DFT results

Within r²SCAN + SOC, holes in the valence band of orthorhombic PbS [Pnma] (remark: The undoped crystal's own electrons and holes change the coefficient by 10 μV/K or more up to 10¹⁸ per cm³ at 900 K, and the second set's often at heavier doping and lower temperature too. Those values hang on the gap, and on giving electrons and holes the same relaxation time. r2SCAN usually makes a gap too narrow. HSE06 gives these bands a gap of 1.31 eV) is found to have a highest power factor over relaxation time (with a coefficient of at least 100 microvolt per K, 300 K) of 10 ×10¹⁰ W/(m K² s).
tetragonal SrBi₂O₄ [I4₁] was studied in r2SCAN, where its mean on site force constant (Sr) equals 77 N/m, its mean on site force constant (Bi) equals 251 N/m and its mean on site force constant (O) equals 128 N/m.
Within r²SCAN and r²SCAN+rVV10, orthorhombic PrIn₂Cl₅ [Pnma] is found to have an electronic permittivity of 4.42, an ionic permittivity of 23.3, a refractive index of 2.10, a birefringence of 0.058, a reflectance below the gap of 0.126 and an electronic polarisability of 28.2 Å³ per formula unit.
orthorhombic YbB₂O₄ [Pbcn] (300 K) was studied in r2SCAN, where its frequency below which heat is carried (50%) equals 394 cm-1 and its frequency below which heat is carried (90%) equals 829 cm-1.
Within r²SCAN+rVV10, orthorhombic Sr₂ZnP₂ [Ibam] (600 K) is found to have a median free path (heat carriers) of 19 nm, a median speed (heat carriers) of 2.5 km/s and a median lifetime (heat carriers) of 6.4 ps.
Within HSE06, cubic Sn₆SiO₈ [F-43m] is found to have an electronic permittivity of 4.81, a refractive index of 2.19, a birefringence of 0.000, a reflectance below the gap of 0.140 and an electronic polarisability of 37.1 Å³ per formula unit.
Within r²SCAN + SOC, tetragonal BaIr₂B₂ [I4/mmm] (remark: The undoped crystal's own electrons and holes change the coefficient by 10 μV/K or more up to 10²¹ per cm³ at 300 K, up to 10²¹ at 600 K and up to 10²¹ at 900 K, and the second set's often at heavier doping and lower temperature too. Those values hang on the overlap, and on giving electrons and holes the same relaxation time. r2SCAN can close a real gap. HSE06 gives these bands no gap) is found to have a undoped carriers of each sign (300 K) of 1.2e+21 per cm³, a undoped carriers of each sign (600 K) of 1.3e+21 per cm³ and a undoped carriers of each sign (900 K) of 1.4e+21 per cm³.
Within HSE06, holes in the valence band of monoclinic DyTiO₃Cl [C2/m] is found to have a Seebeck coefficient at 300 K (doping 1e+18 per cm³) of 707 μV/K, a Seebeck coefficient at 300 K (doping 1e+19 per cm³) of 508 μV/K, a Seebeck coefficient at 300 K (doping 1e+20 per cm³) of 312 μV/K and a Seebeck coefficient at 300 K (doping 1e+21 per cm³) of 124 μV/K.
monoclinic BiCo₂BP₂O₁₀ [P2₁/m] was studied in r²SCAN+U, where its rms displacement along one axis at 298 K (Bi) equals 0.075 Å, its rms displacement along one axis at 298 K (Co) equals 0.075 Å, its rms displacement along one axis at 298 K (B) equals 0.070 Å, its rms displacement along one axis at 298 K (P) equals 0.063 Å and its rms displacement along one axis at 298 K (O) equals 0.084 Å.
cubic HfB₁₂ [Fm-3m] (600 K) was studied in r2SCAN, where its cubic forces at classical thermal displacements percent of harmonic equals 19, its four phonon percent of heat carrying phonons scattering equals 15 and its tunnelling percent of conductivity equals 26.
monoclinic Cu₂CdGeSeS₃ [Cm] was studied in r2SCAN (remark: signs depend on the cell's orientation), where its piezoelectric strain coefficient (d11) equals 0.4 pC/N, its piezoelectric strain coefficient (d12) equals -0.1 pC/N, its piezoelectric strain coefficient (d13) equals -0.3 pC/N, its piezoelectric strain coefficient (d15) equals 6.5 pC/N, its piezoelectric strain coefficient (d24) equals -5.1 pC/N and its piezoelectric strain coefficient (d26) equals -1.0 pC/N.
Within r²SCAN + SOC, electrons in Li2CdGeO4 [Pmn21] is found to have a highest power factor over relaxation time (300 K) of 2.5 ×10¹⁰ W/(m K² s), a highest power factor over relaxation time (600 K) of 7.0 ×10¹⁰ W/(m K² s) and a highest power factor over relaxation time (900 K) of 13 ×10¹⁰ W/(m K² s).
Within r2SCAN, La2ScRhO6 [P21/c] (at 600 K) is found to have a median free path (heat carriers) of 27 nm, a median speed (heat carriers) of 3.1 km/s and a median lifetime (heat carriers) of 7.6 ps.
Within r2SCAN, tetragonal Mn₁₁Pd₂₁ [P4/mmm] is found to have a highest phonon frequency of 236 cm-1, a mean phonon frequency of 149 cm-1, a Debye temperature of the mean phonon frequency of 286 K, a widest phonon gap of 0 cm-1, a zero point energy of 27.7 meV/atom and an isochoric specific heat at 298 K of 0.268 J/(g K).
Within r2SCAN, SrGeTeO6 [P312] is found to have a largest Pockels coefficient of 0.66 pm/V, a largest n3r of 4.18 pm/V and a largest n3r over the permittivity along the field of 0.41 pm/V.
rhombohedral MgSnF₆ [R-3] was studied in r2SCAN, where its isochoric specific heat at 298 K equals 0.632 J/(g K).